Computed values

When Li2InGaSe4 (space group I-4, tetragonal) is calculated with DD-r²SCANH with spin-orbit coupling, the DD-r²SCANH Eg(min. direct) − Eg(fundamental) is 0.00 eV.

When BaZr(BO3)2 (space group R-3c, rhombohedral) is calculated with DD-r²SCANH with spin-orbit coupling, the DD-r²SCANH Eg(min. direct) − Eg(fundamental) is 0.00 eV.

We ran DD-r²SCANH with spin-orbit coupling on GeSi2O6 (space group C2, monoclinic) and found that its DD-r²SCANH Eg(min. direct) − Eg(fundamental) is 0.18 eV.

When Al2O(P2O7) (space group Imm2, orthorhombic) is calculated with DD-r²SCANH, the DD-r²SCANH Eg(min. direct) − Eg(fundamental) is 0.09 eV.

When LuAlO2F2 (space group C2/c, monoclinic) is calculated with DD-r²SCANH with spin-orbit coupling, the DD-r²SCANH Eg(min. direct) − Eg(fundamental) is 0.00 eV.

We ran DD-r²SCANH with spin-orbit coupling on rock salt SrO and found that its DD-r²SCANH Eg(min. direct) − Eg(fundamental) is 0.08 eV.

We ran DD-r²SCANH with spin-orbit coupling on BiNbO4 (space group P3) and found that its DD-r²SCANH Eg(min. direct) − Eg(fundamental) is 0.55 eV.

When Ra2Ba4Au3Sb3 (space group P-3m1, trigonal) is calculated with DD-r²SCANH with spin-orbit coupling, the DD-r²SCANH Eg(min. direct) − Eg(fundamental) is 0.16 eV.